Computed values

CaAu$_{4}$Cd$_{2}$ (space group I4/mmm, #139) (geometry optimized at the r²SCAN level) was studied in r²SCAN + spin-orbit coupling + Boltzmann transport with a constant mean free path (remark: the same calculation in r2SCAN missed its lab check), where its apparent carrier density 1/(e·abs(⟨R$_{H}$⟩)) at 295 K equals 3.30 ×10²² cm⁻³ and its Hall mobility at 295 K normalized to a 1 nm mean free path equals 1.11 cm2/V·s.

Al–Sc co-doped polar o-phase ZrO$_{2}$ (Pca2_1) with Al on 6.25% and Sc on 6.25% of cation sites, compensated by vacancies on 3.12% of O sites (fully relaxed, one Zr$_{28}$Al$_{2}$Sc$_{2}$O$_{62}$ special quasirandom structure (SQS), single-domain, x_1 along the long axis and x_3 along P, with P referenced to fluorite) was studied in DFT-PBEsol (remark: not checked against measurements; a more distorted form of the stress-free polar phase is lower), where its stiffness matrix element C44 equals 65 GPa, its stiffness matrix element C55 equals 53 GPa and its stiffness matrix element C66 equals 87 GPa.

Within DFT-r2SCAN, a C–Na defect pair (C$_\text{Si}$–Na$_\text{i}$) in α-quartz silicon dioxide (charge +1, C1 symmetry, local vibrational mode: the 4th highest of 5, in a phonon gap) is found to have a proportion of the vibrational mode's kinetic energy localised on the carbon of the defect of 0.30, a fraction of the mode's kinetic energy on one O atom 1.37 Å from the defect C atom of 0.17, a fraction of the mode's kinetic energy on one O atom 1.42 Å from the defect C atom of 0.16, a kinetic energy fraction of the mode localized on an O atom near the defect of 0.08, a kinetic energy fraction of the mode localized on a Si atom near the defect of 0.06 and a fraction of the mode's kinetic energy on one O atom 1.41 Å from the defect C atom of 0.04.

the gas-phase dissociative ionization e⁻ + Si(OH)(OMe)2 → Si(OH)(OMe) + OCH3⁺ (rearranged) + 2 e⁻ was studied in ωB97M-V//ωB97X-D3(BJ) (remark: not checked against measurements), where its thermodynamic threshold energy at 0 K equals 9.79 eV.

an adlayer of Cp on N-terminated ε-TaN(10-11) (A = 1.12 nm²) was studied in r²SCAN+rVV10//rev-vdW-DF2 (remark: not checked against measurements), where its ΔE$_{f}$ per adsorbate at 0.9 nm^-2 vs. CH$_{4}$(g) and H$_{2}$(g), mean equals 4.08 eV, its ΔE$_{f}$ per adsorbate at 1.8 nm^-2 vs. CH$_{4}$(g) and H$_{2}$(g), mean equals 4.23 eV and its ΔE$_{f}$ per adsorbate at 3.6 nm^-2 vs. CH$_{4}$(g) and H$_{2}$(g), mean equals 4.51 eV.

Within optB88-vdW//r²SCAN+rVV10, the reaction HfCp2Cl2 → Hf(C5H5)2Cl* + Cl* (HfCp2Cl2 = dichlorobis(cyclopentadienyl)hafnium) on Pt(111) (clean surface) (supercell area of 1.07 nm²) (remark: not checked against measurements; its electronic state is in doubt) is found to have a ΔE$_{r}$ for forming the adsorbed products from the non-interacting reactants, with the surface annealed of -1.08 eV.

the dissociation of adsorbed CH$_{3}$COH into adsorbed CH$_{3}$CO and H on Rh(111) was studied in harmonic transition-state theory on RPBE//rev-vdW-DF2, where its log10(k$_{1}$/s⁻¹), forward step, T = 200 °C equals 9.3, its log10(k$_{1}$/s⁻¹), forward step, T = 300 °C equals 10.0, its log10(k$_{1}$/s⁻¹), forward step, T = 400 °C equals 10.4 and its base-10 logarithm of the per-site reverse rate constant in s⁻¹ at 300 °C and unit coverages equals 5.4.

O-doped Σ7 (321)[$\bar{1}$11] symmetric tilt grain boundary in fcc Ir (A = 0.83 nm² per solute) was studied in DFT-r2SCAN (remark: not checked against measurements), where its E$_{seg}$^FS (substitutional site in bulk Ir → as-cleaved surface site, negative = bound) equals -3.31 eV.